Computed values

Q: What does r2SCAN give for SrAu6In4 (P-6)?
A: The mean atoms-in-molecules (AIM) basin volume for Sr is 19.9 Å3, the mean atoms-in-molecules (AIM) basin volume for Au is 24.3 Å3 and the mean atoms-in-molecules (AIM) basin volume for In is 19.3 Å3.

Task: estimate the r2SCAN result for TaNbMoCr (No. 216).
Answer: mean atoms-in-molecules (AIM) basin volume for Ta 16.5 Å3, mean atoms-in-molecules (AIM) basin volume for Nb 15.1 Å3, mean atoms-in-molecules (AIM) basin volume for Mo 18.4 Å3 and mean atoms-in-molecules (AIM) basin volume for Cr 13.6 Å3

Q: What does r2SCAN give for ordered BaIn0.5Al3.5 (No. 115)?
A: The mean atoms-in-molecules (AIM) basin volume for Ba is 27.1 Å3, the mean atoms-in-molecules (AIM) basin volume for In is 29.7 Å3 and the mean atoms-in-molecules (AIM) basin volume for Al is 22.9 Å3.

Q: What does r2SCAN+rVV10 give for MgTi8S16 (No. 164)?
A: The mean atoms-in-molecules (AIM) basin volume for Mg is 5.5 Å3, the mean atoms-in-molecules (AIM) basin volume for Ti is 8.8 Å3 and the mean atoms-in-molecules (AIM) basin volume for S is 25.1 Å3.